Compound, Symmetry, System, Method, Remark, Result
Au3Zn2, "C2/m, monoclinic", -, LDA, -, electronic density of states near the Fermi level (within about 0.4 eV) 0.247 states/eV per atom
LaAuSO2, "P2_1, monoclinic", "-3.6% (001) biaxial strain, out-of-plane dimension fixed", HSE06, -, lowest zone-centre optic mode frequency (negative when imaginary) 43.42 cm-1
CdI2-type hafnium(IV) selenide, -, +0.5% [0001] uniaxial strain, rev-vdW-DF2, without LO-TO splitting, highest phonon wavenumber at q = 0 (without LO–TO splitting) 215 cm-1
Rb2TlInBr4, "P2/m, monoclinic", -, r2SCAN, -, "lowest zone-centre optic mode frequency (negative when imaginary) 16.99 cm-1; mean high-frequency relative permittivity 3.308; n_avg (long-wavelength limit, mean over directions) 1.819"